Task: estimate the rev-vdW-DF2//r2SCAN+rVV10 result for the reaction HfBr3* + F* → Hf vacancy + HfFBr3(g) at a top Hf atom (originally bonded to 5 F and 1 O) on amorphous HfO2 film surface carrying 6.7 fluorine atoms per nm² (A = 1.19 nm² per surface cell) (remark: not checked against measurements; a state may be metastable; one patch of a glass that a learned potential made; the surface is metastable, as it has a lower form).
Answer: desorption energy of the etch product 3.26 eV

Q: What does RPBE//r2SCAN+rVV10 give for the reaction Y* + 3 F* → Y vacancy + YF3(g) at a top Y atom (originally bonded to 8 F) on (010) YF3 surface (A = 1.66 nm² per surface cell) (remark: not checked against measurements)?
A: The desorption energy of the etch product is 3.51 eV.

Task: estimate the ωB97M-V//r2SCAN+rVV10 result for the reaction Sc(PMe3)* + 3 F* → Sc vacancy + ScF3(PMe3)(g) at a top Sc atom (originally bonded to 5 F) on 5-fold site on the ScF3(100) surface (A = 1.62 nm² per surface cell) (remark: not checked against measurements; the vacancy's form may be peculiar to r2SCAN+rVV10).
Answer: desorption energy of the etch product 5.83 eV

Task: estimate the RPBE//r2SCAN+rVV10 result for the reaction AlCl3(py)* + 3 H* (on O) → Al vacancy holding 3 H + AlCl3(py)(g) (py = pyridine) at a top Al atom (originally bonded to 3 O) on pristine α-Al2O3(0001) (A = 1.37 nm² per surface cell) (remark: not checked against measurements; a state may be metastable).
Answer: desorption energy of the etch product 0.82 eV

Q: What does rev-vdW-DF2//r2SCAN+rVV10 give for the reaction Al(CH3)2* + F* → Al vacancy + AlF(CH3)2(g) at a top Al atom (originally bonded to 5 F) on surface site with coordination number 5 on α-AlF3(01-12) (A = 1.92 nm² per surface cell) (remark: not checked against measurements)?
A: The desorption energy of the etch product is 2.63 eV.

Q: What does rev-vdW-DF2//r2SCAN+rVV10 give for the reaction Zr* + 4 F* → Zr vacancy + ZrF4(g) at a top Zr atom (originally bonded to 6 F) on ZrF4 (β polymorph), (-111) surface (A = 1.80 nm² per surface cell) (remark: not checked against measurements)?
A: The desorption energy of the etch product is 2.02 eV.

Task: estimate the RPBE//r2SCAN+rVV10 result for the reaction La(OH)* + 2 F* → La vacancy + LaF2(OH)(g) at a top La atom (originally bonded to 9 F) on (0001) LaF3 surface (A = 1.33 nm² per surface cell) (remark: not checked against measurements).
Answer: desorption energy of the etch product 3.09 eV

Q: What does ωB97M-V//r2SCAN+rVV10 give for the reaction Ga(acnac)* + 2 F* → Ga vacancy + GaF2(acnac)(g) (acnac = 4-iminopent-2-en-2-olate) at a top Ga atom (originally bonded to 3 F and 2 O) on fluorinated β-Ga2O3(010), with 11.6 F per nm² (1.37 nm² cell) (remark: not checked against measurements; the surface is metastable, as it has a lower form)?
A: The desorption energy of the etch product is 5.14 eV.

Task: estimate the ωB97M-V//r2SCAN+rVV10 result for the reaction Zn(THF)* + 2 F* → Zn vacancy + ZnF2(THF)(g) at a top Zn atom (originally bonded to 4 F and 1 O) on fluorinated ZnO(10-10) in the wurtzite structure, 11.9×10¹⁴ F/cm² (A = 1.34 nm² per surface cell) (remark: not checked against measurements; the surface is metastable, as it has a lower form).
Answer: desorption energy of the etch product 2.90 eV

Q: What does RPBE//r2SCAN+rVV10 give for the reaction Ca(CH3COO)* + F* → Ca vacancy + CaF(CH3COO)(g) at a top Ca atom (originally bonded to 7 F) on (111) CaF2 surface (A = 1.52 nm² per surface cell) (remark: not checked against measurements)?
A: The desorption energy of the etch product is 3.99 eV.

Q: What does HSE06-D3(BJ)//r2SCAN+rVV10 give for the reaction Zn(NH3)* + 2 F* → Zn vacancy + ZnF2(NH3)(g) at a top Zn atom (originally bonded to 5 F) on (110) ZnF2 surface (A = 1.65 nm² per surface cell) (remark: not checked against measurements)?
A: The desorption energy of the etch product is 4.18 eV.

Q: What does RPBE//r2SCAN+rVV10 give for the reaction Ga(hfac)* + 2 F* → GaF2(hfac)(g) at the added Ga atom (originally bonded to 6 F) on GaF3 (01-12) with one GaF3 unit added (A = 2.01 nm² per surface cell) (remark: not checked against measurements)?
A: The desorption energy of the etch product is 0.32 eV.

Q: What does HSE06-D3(BJ)//r2SCAN+rVV10 give for the reaction Zr(acac)3* + F* → Zr vacancy + ZrF(acac)3(g) at a top Zr atom (originally bonded to already come out onto the surface, 6.4 Å from its site, and has 6 F) on fluorinated (-111) facet of m-ZrO2 carrying 18.0 F per square nanometre (surface: rebuilt, cell area: 1.33 nm²) (remark: not checked against measurements; includes a rearrangement of the surface; the surface has many rebuilt forms, and lower ones may exist; the surface is metastable, as it has a lower form)?
A: The desorption energy of the etch product is 3.97 eV.

Q: What does RPBE//r2SCAN+rVV10 give for the reaction HfH3* + F* → Hf vacancy + HfH3F(g) at a top Hf atom (originally bonded to 6 F) on (100) HfF4 surface (A = 1.52 nm² per surface cell) (remark: not checked against measurements)?
A: The desorption energy of the etch product is 1.69 eV.

Task: estimate the RPBE//r2SCAN+rVV10 result for the reaction Cu(HCOO)* + Cl* → Cu vacancy + CuCl(HCOO)(g) at a top Cu atom (originally bonded to 4 Cl) on (001) CuCl2 surface (A = 1.67 nm² per surface cell) (remark: not checked against measurements; a lower magnetic state may exist; its electronic state is in doubt).
Answer: desorption energy of the etch product 0.78 eV

Task: estimate the RPBE//r2SCAN+rVV10 result for the reaction Al(OCH3)* + 2 F* → Al vacancy + AlF2(OCH3)(g) at a top Al atom (originally bonded to 4 F and 2 O) on AlOF in the amorphous phase (surface: rebuilt, cell area: 1.39 nm²) (remark: not checked against measurements; one site of one small amorphous model).
Answer: desorption energy of the etch product 3.23 eV

Q: What does r2SCAN+rVV10 give for the reaction Hf(CH3)3* + F* → Hf vacancy + HfF(CH3)3(g) at a top Hf atom (originally bonded to 6 F) on HfF4 in the amorphous phase (A = 1.39 nm² per surface cell) (remark: not checked against measurements; one site of one small amorphous model)?
A: The desorption energy of the etch product is 2.50 eV.

Task: estimate the r2SCAN+rVV10 result for the reaction Sn(hfac)3* + F* → Sn vacancy + SnF(hfac)3(g) at a top Sn atom (originally bonded to 6 F) on (001) SnF4 surface (A = 1.65 nm² per surface cell) (remark: not checked against measurements; a state may be metastable; crowded by its periodic images).
Answer: desorption energy of the etch product 2.61 eV

Q: What does r2SCAN+rVV10 give for the reaction Co(CH3)2* → Co vacancy + Co(CH3)2(g) at a top Co atom (originally bonded to 5 Cl) on (10-14) CoCl2 surface (A = 1.49 nm² per surface cell) (remark: not checked against measurements; its electronic state is in doubt)?
A: The desorption energy of the etch product is 2.32 eV.

Task: estimate the RPBE//r2SCAN+rVV10 result for the reaction In(CH3)3* → In vacancy + In(CH3)3(g) at a top In atom (originally bonded to 6 F) on (01-12) InF3 surface (A = 1.17 nm² per surface cell) (remark: not checked against measurements; a state may be metastable).
Answer: desorption energy of the etch product 0.58 eV

Q: What does HSE06-D3(BJ)//r2SCAN+rVV10 give for the reaction Mg(THF)* + 2 Cl* → Mg vacancy + MgCl2(THF)(g) at a top Mg atom (originally bonded to 5 Cl) on (10-14) MgCl2 surface (A = 1.56 nm² per surface cell) (remark: not checked against measurements)?
A: The desorption energy of the etch product is 3.31 eV.

Q: What does ωB97M-V//r2SCAN+rVV10 give for the reaction La(CH3)2* + Cl* → La vacancy + LaCl(CH3)2(g) at a top La atom (originally bonded to 8 Cl) on (10-10) LaCl3 surface (A = 1.96 nm² per surface cell) (remark: not checked against measurements)?
A: The desorption energy of the etch product is 5.01 eV.

Task: estimate the HSE06-D3(BJ)//r2SCAN+rVV10 result for the reaction Mg* + 2 F* → Mg vacancy + MgF2(g) at a top Mg atom (originally bonded to 5 F) on (110) MgF2 surface (A = 1.58 nm² per surface cell) (remark: not checked against measurements).
Answer: desorption energy of the etch product 5.95 eV

Q: What does r2SCAN+rVV10 give for the reaction Co(CO)3* → Co(CO)3(g) at the added Co atom (originally bonded to 3 Co) on Co(0001) slab with an adatom (A = 1.31 nm² per surface cell) (remark: not checked against measurements; a state may be metastable)?
A: The desorption energy of the etch product is 3.78 eV.

Task: estimate the r2SCAN+rVV10 result for the reaction Cu(OCH3)* + H* (on O) → Cu vacancy holding 1 H + Cu(OCH3)(g) at a top Cu atom (originally bonded to 1 O) on pristine Cu2O(111) surface (A = 1.24 nm² per surface cell) (remark: not checked against measurements; its electronic state is in doubt).
Answer: desorption energy of the etch product 3.69 eV

Task: estimate the HSE06-D3(BJ)//r2SCAN+rVV10 result for the reaction InCl3(CH3CN)2* + 3 H* (on O) → In vacancy holding 3 H + InCl3(CH3CN)2(g) at a top In atom (originally bonded to 5 O) on clean (111) surface of bixbyite In2O3 (A = 1.78 nm² per surface cell) (remark: not checked against measurements; a state may be metastable).
Answer: desorption energy of the etch product 3.45 eV

Q: What does rev-vdW-DF2//r2SCAN+rVV10 give for the reaction Ni(OH)* + Cl* → Ni vacancy + NiCl(OH)(g) at a top Ni atom (originally bonded to 5 Cl) on (10-14) NiCl2 surface (A = 1.44 nm² per surface cell) (remark: not checked against measurements)?
A: The desorption energy of the etch product is 3.00 eV.

Task: estimate the HSE06-D3(BJ)//r2SCAN+rVV10 result for the reaction Cd(CH3)2* → Cd vacancy + Cd(CH3)2(g) at a top Cd atom (originally bonded to 7 F) on (111) CdF2 surface (A = 1.50 nm² per surface cell) (remark: not checked against measurements; a state may be metastable).
Answer: desorption energy of the etch product 0.88 eV